According to DFT (r2SCAN), TbAsS (Cmce) has a density of 7.04 g/cm³, an energy above competing phases of 6 meV/atom and a states at Fermi level of 0.00 per eV per atom. At the hybrid DFT (HSE06) level, fourfold-coordinated vacancy adjacent to Ti and Sr in Y2O3 at Δμ(O) = −2 eV shows a depth of the first electron of 2.26 eV, a correlation energy U of 0.351 eV and a binding energy of 1.52 eV. At the VASP (RPBE) level, Pd-covered Ru(0001) held at 250 °C under 100 Pa (remark: counted from water less hydrogen) shows an energy of adsorbed O of 1.70 eV. According to r²SCAN+U, FeCaO3 (Pnma) has a net moment of 0.8 μB/atom. At the hybrid DFT (HSE06) level, Y6MoO12 (R-3) shows a computed band gap of 3.6 eV. At the r²SCAN+rVV10 level, the (0 0 1) surface plane of Ag3Cs2Te2F (C2/m) shows a surface energy of 0.2 J/m2. According to DFT (r2SCAN), CrV2B6 (P6/mmm) has an energy of formation of -0.6 eV/atom. At the VASP (PBE) level, AlGaIn2As3P (1.05 µm, 1e15 cm⁻³ doping) shows a breakdown voltage of 33.2 V, a log10 of the tunnelling current at breakdown of 3.87 A/cm², an electrons' ionisation threshold of 2.44 eV and an electrons' drift velocity at breakdown of 0.524 10⁷ cm/s. According to r²SCAN+rVV10, BeMgSe2 (I-42d) has a volume of 21 Å³/atom. According to DFT (r2SCAN), LaPd2Ga (Pnma) has a volume of 20 Å³/atom. At the DFT code (PBEsol) level, Si: the Si(001) surface with 3 Al and 1 O added, structure 6b50e9 shows an energy from the start of -0.96 eV. According to hybrid DFT (HSE06), TaAu3Mg2O6 (C2/m) has a computed least direct gap of 2.11 eV.